Calculated properties

DFT (PBEsol) run on Sc6RuP2 (P31m), neutral Sc vacancy (12-fold site), 27-atom cell finished: density of states within about 0.4 eV of the Fermi energy = 0.945 states/eV per atom